DFT results

Crystal & Case & Functional & Remark & Desorption energy (E$_{des}$) of the etch product [eV] \\
\hline
fluorinated monoclinic HfO2(-111), with 18.3 F per nm² & reaction Hf(CF3COO)* + 3 F* → Hf vacancy + HfF3(CF3COO)(g) at a top Hf atom (originally bonded to 6 F; already out on the surface, 6.3 Å from its lattice site), in a rebuilt form of the surface, 1.31 nm² cell & RPBE//r²SCAN+rVV10 & not checked against measurements; the surface has many rebuilt forms, and lower ones may exist; the surface is metastable, as it has a lower form & 0.48 \\
α-AlF3(01-12) at its sixfold site & reaction Al(Me2amd)2* + F* → Al vacancy + AlF(Me2amd)2(g) (Me2amd = N,N'-dimethylacetamidinate) at a top Al atom (originally bonded to 6 F), 1.92 nm² cell & RPBE//r²SCAN+rVV10 & not checked against measurements; a state may be metastable & 0.61 \\